At the DFT code (r2SCAN) level, Be-doped BAs (10^18.75 cm⁻³) grown at 900 °C with an anion share of 1 (remark: in holes, at the solubility limit) shows a log10 doping limit (cm⁻³) of 19.52.
According to r2SCAN+rVV10, Pb$_{2}$OS (C2/c, #15) has an average volume per atom of 22.5 A^3/atom.
At the r2SCAN+U, scaled to measurement level, Al(OH)$_{2}$Cl·2H$_{2}$O (C2/c, #15) shows a Mn⁴⁺ R-line energy (r²SCAN+U) of 1.75 eV.
At the VASP (PBEsol) level, diamond (C), doped with 10^19.05 cm⁻³ Be, grown at 1700 °C shows a decimal logarithm of the hole number density per cubic centimetre of 12.75, a log₁₀ solid solubility (cm⁻³) of 12.49 and a dopant supersaturation of 3.15 eV.
According to r²SCAN, CaLaRh2Ge2 (Pmma) has an E$_{form}$ of -0.87 eV atom⁻¹.
At the r2SCAN+rVV10 level, the (10-11) surface of NbAs (P-6m2) shows a surface energy γ of 2.18 J/m2.
At the PBE level, a (01-12)-oriented 1T-LiTiS$_{2}$ surface shows a work function Φ of 4.00 eV.
At the r²SCAN level, the (102) surface of ThCuGeP (P4/nmm) (remark: on (102), with the saddle 0.74 eV below the gas) shows a DFT-r2SCAN reaction barrier for NH$_{3}$ dissociation starting from the free molecule and clean surface of 0.00 eV.
According to r2SCAN+rVV10, a (100)-oriented CuBe$_{2}$AlTe$_{4}$ surface (I-4, #82) has a semilocal ionisation potential IP = E$_{vac}$ − E$_{V}$ of 5.05 eV and an electron affinity (semilocal DFT) of 3.24 eV.
According to r²SCAN, CaPr2Pd2 (C2/m) (remark: 4f moments left out) has a site magnetic moment (max.) of 0.10 μ_B, a magnetic polarization J of 0.05 T, an abs((N_↑ − N_↓)/(N_↑ + N_↓)) at E$_{F}$ of 3 % and an energy of the lowest non-ferromagnetic order relative to the ferromagnetic state of 20 meV per magnetic atom.
According to r2SCAN+rVV10, a (11-22)-oriented BaAlSi surface (P-6m2, #187) has a work function Φ of 3.15 eV.
According to PBEsol, the Ge recoil in SiC under −2.5% strain has a Frenkel pair formation energy of 16.2 eV.